Nb1 Os1 Sn1 (F-43m); DFT-r2SCAN; logarithmic mean energy of the phonons that couple in r2SCAN: 13.3 meV; London penetration depth without defects in r2SCAN: 63 nm; coherence length without defects in r2SCAN: 17 nm; spread of the superconducting gap over the Fermi surface in r2SCAN: 14 %; product of λ and the phonons' mean square energy in r2SCAN: 282 meV²
In4 Na1 Se5 (I4/m); DFT-r2SCAN; logarithmic mean energy of the phonons that couple in r2SCAN: 9.4 meV; London penetration depth without defects in r2SCAN: 69 nm; coherence length without defects in r2SCAN: 68 nm; spread of the superconducting gap over the Fermi surface in r2SCAN: 23 %; product of λ and the phonons' mean square energy in r2SCAN: 113 meV²
C5 Ge1 Mo3 Zr3 (R3m); DFT-r2SCAN; logarithmic mean energy of the phonons that couple in r2SCAN: 8.7 meV; London penetration depth without defects in r2SCAN: 154 nm; coherence length without defects in r2SCAN: 3 nm; spread of the superconducting gap over the Fermi surface in r2SCAN: 62 %; product of λ and the phonons' mean square energy in r2SCAN: 1014 meV²
Nb2 Os3 Zr3 (P6$_3$/mcm); DFT-r2SCAN; logarithmic mean energy of the phonons that couple in r2SCAN: 13.9 meV; London penetration depth without defects in r2SCAN: 81 nm; coherence length without defects in r2SCAN: 75 nm; spread of the superconducting gap over the Fermi surface in r2SCAN: 60 %; product of λ and the phonons' mean square energy in r2SCAN: 169 meV²
Al1 Be6 Cu1 Li1 (I4$_1$md); DFT-r2SCAN; logarithmic mean energy of the phonons that couple in r2SCAN: 45.1 meV; London penetration depth without defects in r2SCAN: 48 nm; coherence length without defects in r2SCAN: 1031 nm; product of λ and the phonons' mean square energy in r2SCAN: 1165 meV²
H8 Li6 Rh1 (Fm-3m); DFT-r2SCAN; logarithmic mean energy of the phonons that couple in r2SCAN: 69.1 meV; product of λ and the phonons' mean square energy in r2SCAN: 3879 meV²
Re1 Sc2 Tc3 (P6$_3$/mmc); DFT-r2SCAN; logarithmic mean energy of the phonons that couple in r2SCAN: 14.2 meV; London penetration depth without defects in r2SCAN: 64 nm; coherence length without defects: 17 nm; spread of the superconducting gap over the Fermi surface in r2SCAN: 57 %; product of λ and the phonons' mean square energy in r2SCAN: 350 meV²
rocksalt NbC; DFT-r2SCAN; logarithmic mean energy of the phonons that couple in r2SCAN: 24.8 meV; London penetration depth without defects in r2SCAN: 36 nm; coherence length without defects in r2SCAN: 33 nm; spread of the superconducting gap over the Fermi surface in r2SCAN: 28 %; product of λ and the phonons' mean square energy in r2SCAN: 1353 meV²
Bi1 Hg2 Ra4 Sn1 (P4/mmm); DFT-r2SCAN; logarithmic mean energy of the phonons that couple in r2SCAN: 5.1 meV; London penetration depth without defects in r2SCAN: 85 nm; coherence length without defects in r2SCAN: 1732 nm; product of λ and the phonons' mean square energy in r2SCAN: 16 meV²
Ag1 Bi2 Sm1 (P4/nmm); DFT-r2SCAN; logarithmic mean energy of the phonons that couple in r2SCAN: 8.0 meV; London penetration depth without defects in r2SCAN: 48 nm; coherence length without defects in r2SCAN: 8447 nm; product of λ and the phonons' mean square energy in r2SCAN: 36 meV²
N6 Ti1 Zr5 (P-3m1); DFT-r2SCAN; logarithmic mean energy of the phonons that couple in r2SCAN: 29.0 meV; London penetration depth without defects: 37 nm; coherence length without defects in r2SCAN: 45 nm; spread of the superconducting gap over the Fermi surface in r2SCAN: 36 %; product of λ and the phonons' mean square energy in r2SCAN: 1174 meV²
La2 Li1 Mg3 (R-3m); DFT-r2SCAN; logarithmic mean energy of the phonons that couple in r2SCAN: 6.8 meV; London penetration depth without defects in r2SCAN: 85 nm; coherence length without defects in r2SCAN: 135 nm; spread of the superconducting gap over the Fermi surface in r2SCAN: 28 %; product of λ and the phonons' mean square energy: 87 meV²
C4 Mo1 Sc2 V1 (P6$_3$/mmc); DFT-r2SCAN; logarithmic mean energy of the phonons that couple in r2SCAN: 25.2 meV; London penetration depth without defects in r2SCAN: 74 nm; coherence length without defects in r2SCAN: 29 nm; spread of the superconducting gap over the Fermi surface in r2SCAN: 73 %; product of λ and the phonons' mean square energy in r2SCAN: 1393 meV²
Ac3Pd4 (R-3); DFT-r2SCAN; logarithmic mean energy of the phonons that couple in r2SCAN: 6.6 meV; London penetration depth without defects in r2SCAN: 88 nm; coherence length without defects in r2SCAN: 1504 nm; product of λ and the phonons' mean square energy in r2SCAN: 27 meV²
C10 Mo4 Sc4 Ta1 Ti1 (R-3m); DFT-r2SCAN; logarithmic mean energy of the phonons that couple in r2SCAN: 27.3 meV; London penetration depth without defects in r2SCAN: 96 nm; coherence length without defects in r2SCAN: 5 nm; spread of the superconducting gap over the Fermi surface in r2SCAN: 88 %; product of λ and the phonons' mean square energy in r2SCAN: 2160 meV²; depairing current density without defects: 234 MA/cm²
SrPbSn2 (R-3m); DFT-r2SCAN; logarithmic mean energy of the phonons that couple in r2SCAN: 6.5 meV; London penetration depth without defects in r2SCAN: 60 nm; coherence length without defects in r2SCAN: 157 nm; spread of the superconducting gap over the Fermi surface in r2SCAN: 22 %; product of λ and the phonons' mean square energy in r2SCAN: 57 meV²
Sn1 Zr3 (Pm-3m); DFT-r2SCAN; logarithmic mean energy of the phonons that couple in r2SCAN: 9.6 meV; London penetration depth without defects in r2SCAN: 69 nm; coherence length without defects in r2SCAN: 35 nm; spread of the superconducting gap over the Fermi surface in r2SCAN: 64 %; product of λ and the phonons' mean square energy in r2SCAN: 161 meV²
Pa1 Tc2 Y2 (C2/c); DFT-r2SCAN; logarithmic mean energy of the phonons that couple in r2SCAN: 12.6 meV; London penetration depth without defects in r2SCAN: 103 nm; coherence length without defects in r2SCAN: 266 nm; spread of the superconducting gap over the Fermi surface in r2SCAN: 90 %; product of λ and the phonons' mean square energy in r2SCAN: 99 meV²
In4SeS4 (I4/m); DFT-r2SCAN; logarithmic mean energy of the phonons that couple in r2SCAN: 16.0 meV; London penetration depth without defects in r2SCAN: 62 nm; coherence length without defects in r2SCAN: 753 nm; spread of the superconducting gap over the Fermi surface in r2SCAN: 38 %; product of λ and the phonons' mean square energy in r2SCAN: 181 meV²
Hf2Zr3Ir3 (P63/mcm); DFT-r2SCAN; logarithmic mean energy of the phonons that couple in r2SCAN: 7.6 meV; London penetration depth without defects in r2SCAN: 103 nm; coherence length without defects in r2SCAN: 54 nm; spread of the superconducting gap over the Fermi surface in r2SCAN: 53 %; product of λ and the phonons' mean square energy in r2SCAN: 104 meV²
PdAu3Be4 (Im-3m); DFT-r2SCAN; logarithmic mean energy of the phonons that couple in r2SCAN: 13.3 meV; London penetration depth without defects in r2SCAN: 30 nm; coherence length without defects in r2SCAN: 320 nm; spread of the superconducting gap over the Fermi surface in r2SCAN: 21 %; product of λ and the phonons' mean square energy in r2SCAN: 356 meV²
Al1 Sn1 Sr1 (P6$_3$/mmc); DFT-r2SCAN; logarithmic mean energy of the phonons that couple in r2SCAN: 11.1 meV; product of λ and the phonons' mean square energy in r2SCAN: 56 meV²
Nb1 Ru1 Si1 (P-62m); DFT-r2SCAN; logarithmic mean energy of the phonons that couple in r2SCAN: 13.1 meV; London penetration depth without defects in r2SCAN: 109 nm; coherence length without defects in r2SCAN: 8 nm; spread of the superconducting gap over the Fermi surface in r2SCAN: 20 %; product of λ and the phonons' mean square energy in r2SCAN: 429 meV²
S5 Sc6 Se1 (P-3m1); DFT-r2SCAN; logarithmic mean energy of the phonons that couple in r2SCAN: 16.9 meV; London penetration depth without defects in r2SCAN: 59 nm; coherence length without defects in r2SCAN: 137 nm; spread of the superconducting gap over the Fermi surface in r2SCAN: 65 %; product of λ and the phonons' mean square energy in r2SCAN: 252 meV²